crystal	system	functional	remark	distance from the attacked Hf to the leaving O [Å]	distance from the attacked Hf to the molecule's N [Å]	distance from the molecule's N to the transferred H [Å]	distance from the leaving O to the transferred H [Å]
a-HfSiO4	reaction Hf-O + NH3 → Hf-NH2 + H-O of one molecule with one Hf-O bond, at one 2.11 Å bond picked as typical, with the attacked Hf bonded to 6 O, and the leaving O to 1 Si and 2 Hf at angles of 92° and 135° to the bond, in the product	r²SCAN+rVV10	a learned potential made the glass; other bonds change too; the attacked bond doesn't fully break	2.38	2.22	2.12	0.97